DFT results

[r2SCAN on HSE06 geometries] wurtzite gallium nitride in P6_3mc, No. 186, Va_{Ga} defect, charge -2, spin 1/2, about Cs symmetry, nucleus: Ga with 4 N at 1.95 to 1.96 Å, 3.49 Å from the atom with the most spin (remark: the isotropic part lacks core polarization; in a test radical the isotropic part was over 25% off the all-electron value): isotropic ⁶⁹Ga hyperfine coupling a = -8.65 MHz, axial ⁶⁹Ga hyperfine coupling b (A∥ = a + 2b) = 0.49 MHz
[r2SCAN on HSE06 geometries] monoclinic IGZO in P2/m, No. 10, (W_{In} + Va_{Ga}) complex, Ga and Zn ordered in rows, charge +2, spin 1, on the In site with 6 O at a mean 2.19 Å, about C1 symmetry, nucleus: Ga with 5 O at 1.82 to 2.16 Å, 2.16 Å from the atom with the most spin (remark: the isotropic part lacks core polarization; in a test radical the isotropic part was over 25% off the all-electron value): isotropic ⁶⁹Ga hyperfine coupling a = -27.2 MHz, axial ⁶⁹Ga hyperfine coupling b (A∥ = a + 2b) = -0.47 MHz
[r2SCAN on HSE06 geometries] monoclinic gallium oxide, Mg_{Ga} defect, charge 0, spin 1/2, on the Ga site with 6 O at a mean 2.00 Å, about C1 symmetry, nucleus: Ga with 4 O at 1.81 to 1.86 Å, 3.29 Å from the atom with the most spin (remark: the isotropic part lacks core polarization; in a test radical the isotropic part was over 25% off the all-electron value): isotropic ⁶⁹Ga hyperfine coupling a = -14.2 MHz, axial ⁶⁹Ga hyperfine coupling b (A∥ = a + 2b) = 0.61 MHz